layered hexagonal (held flat) Al0.67Sc0.33N with La on 8.33% of the cation sites, clamped to the wurtzite phase's (0001) plane at -2% biaxial strain, one quasi-random Al28Sc16La4N48 cell by r2SCAN+rVV10 (remark: not checked against measurements) → energy difference from the wurtzite film, E − E_film(wurtzite) 431.0 meV per formula unit
the gas-phase reaction TaF4(NH2) → TaF3(NH2) + F by PBE0-D3(BJ) → Ta-F internuclear distance to the outgoing ligand in the undissociated reactant 1.877 Å, total Wiberg-Mayer bond order to the dissociating ligand 0.80, compliance-based force constant of the bond that breaks 434 N/m, q_Bader(leaving ligand) in the reactant -0.68 e, electronic dissociation energy to frozen fragments 665 kJ mol⁻¹
Ru(0001) surface with a 1/4 ML p(2×2) oxygen adlayer in hcp hollow sites, C atom (bonded to O and 2 C) of intact adsorbed hexafluoroacetylacetone (enol), at a coverage of 0.99/nm² by RPBE ΔSCF on r2SCAN+rVV10 geometries (remark: not checked against measurements) → core-level C 1s binding-energy shift (relative to C bonded to O and 2 C in gaseous Hhfac, 1.31, 1.36 and 1.52 Å from its heavy neighbours, after adding the adsorbate-free surface's work function) -3.33 eV
the reaction CH3CNC* → CH2CNC* + H* on Rh(111) by harmonic transition-state theory on optB88-vdW//rev-vdW-DF2 (remark: the same calculation in rev-vdW-DF2 missed its lab check on barriers) → log10 k_fwd (s⁻¹) at 200 °C 5.3, log10 k_fwd (s⁻¹) at 300 °C 6.5, log10 k_fwd (s⁻¹) at 400 °C 7.3, base-10 logarithm of the per-site reverse rate constant in s⁻¹ at 300 °C and unit coverages 7.5
freestanding (001)-oriented monoclinic Hf0.5Zr0.5O2 (P21/c) thin film with a thickness of 2 cation layers, interleaved Hf and Zr planes, top and bottom surfaces each with 2 H2O adsorbed per 27 Å² cell by LDA on r2SCAN+rVV10 geometries (remark: the same calculation in r2SCAN+rVV10 missed its lab check) → specific surface energy (mean of both faces, relative to the crystal and free H2O at 0 K) -0.38 J/m^2, integral adsorption energy per H2O, starting from the uncovered film (negative for exothermic uptake) -2.034 eV
gaseous ZnCpCl, name: chloro(cyclopentadienyl)zinc by ωB97M-V//ωB97X-D3(BJ) → ΔE for cation relaxation from the neutral equilibrium structure to a rearranged structure -0.55 eV
Y,H-codoped polar orthorhombic Hf0.5Zr0.5O2 (Pca2₁) with Y on 3.12% of cation sites and H on 1.56% of anion sites, fully relaxed, one Zr16Hf15YO63H special quasirandom structure (SQS), single-domain, x_1 along the long axis and x_3 along P, with P referenced to fluorite by HSE06 (remark: not checked against measurements) → C44 92 GPa, C55 84 GPa, C66 124 GPa
Ge dangling bond (backed by two Ge and one O) with P in place of the Ge near the interface of HfO2 on Ge(001), depth 0.3 Å in the Ge, lower (001) face against HfO2, interface 2 by HSE06 (remark: one site in one model; one charge is only metastable; includes a wider rearrangement of the stack; this method missed its lab check) → (0/-2) charge transition level above the Ge VBM 0.73 eV
*Ti(N(CH3)2)2Cl2 + *Al(CH3)3 → *Ti(N(CH3)2)2Cl + *Al(CH3)3Cl on Al3Ti(110) (Al-terminated) by optB88-vdW//rev-vdW-DF2 (remark: this method puts whole depositions too far uphill) → reaction energy relative to isolated adsorbed species, without coadsorbate interactions 0.29 eV
amorphous Si2N2O, one triplet O2 molecule, at one cell's bottleneck, in a ring of 5 Si, 4 N and 1 O atoms, centred 1.9 Å from the nearest atom of the undisturbed glass, closest contact O to O 2.20 Å, at the transition state by r2SCAN+rVV10 (remark: a learned potential made the glass; the search can miss sites where the gas takes an electron or reacts; for the intact gas, which may also react with the glass; the gas is partly an ion, which semilocal DFT favours) → Bader charge q_mol of the molecule -0.35 e, spin moment on the molecule normalized to the free-molecule value 0.82, molecular bond length 1.270 Å, largest single-atom displacement of the glass network 0.46 Å, energy cost of deforming the glass 1.16 eV
α-Al2O3 in R-3c, Ir on Al's site, net spin 1 μB at charge -1 and 2 μB at charge -2 by DD-r2SCAN (remark: one charge is never the lowest (negative U); the spin is unsure; such barriers missed their lab check, and real ones can be far lower) → classical activation energy for electron capture at charge -1, from the CC diagram 0.00 eV, Marcus barrier for electron capture in charge state -1 0.00 eV
MgZn2-type ScRu2, geometry optimized at the r²SCAN level by HSE06 → ⟨vF⟩ 4.22 ×10⁵ m/s